Ag-Au-Zn compound AgAu₆Zn₂ (No. 12)
functional: DFT-r2SCAN
elastic tensor component C44: 36.5 GPa
elastic tensor component C55: 23.3 GPa
elastic tensor component C66: 22.1 GPa
elastic tensor component C15: 18.6 GPa
elastic tensor component C25: 11.8 GPa
elastic tensor component C35: -19.4 GPa

SnGeSi₂ (No. 122)
functional: DFT-r2SCAN
elastic tensor component C11: 124 GPa
elastic tensor component C12: 47.0 GPa
elastic tensor component C13: 47.4 GPa
elastic tensor component C33: 122 GPa
elastic tensor component C44: 62.9 GPa
elastic tensor component C66: 62.8 GPa

Pd5Bi2 (C2/m)
functional: DFT-r2SCAN
elastic tensor component C44: 24.9 GPa
elastic tensor component C55: 29.5 GPa
elastic tensor component C66: 27.0 GPa
elastic tensor component C15: -3.5 GPa
elastic tensor component C25: -2.9 GPa
elastic tensor component C35: 8.4 GPa

CaMgSi2O6 (C2/c)
functional: DFT-r2SCAN
elastic tensor component C46: 0.4 GPa

TaSbF₁₀ (No. 2)
functional: r2SCAN+rVV10
elastic tensor component C11: 53.5 GPa
elastic tensor component C12: 13.2 GPa
elastic tensor component C13: 3.4 GPa
elastic tensor component C22: 36.6 GPa
elastic tensor component C23: 5.8 GPa
elastic tensor component C33: 26.1 GPa

MgNi₃P₂ (magnesium nickel phosphide) (No. 12)
functional: DFT-r2SCAN
elastic tensor component C46: 2.5 GPa

V3Rh2Pt (Imma)
functional: DFT-r2SCAN
elastic tensor component C44: 140 GPa
elastic tensor component C55: 193 GPa
elastic tensor component C66: 142 GPa

SrPb (Cmcm)
functional: DFT-r2SCAN
elastic tensor component C11: 62.7 GPa
elastic tensor component C12: 14.8 GPa
elastic tensor component C13: 19.6 GPa
elastic tensor component C22: 59.1 GPa
elastic tensor component C23: 17.8 GPa
elastic tensor component C33: 57.1 GPa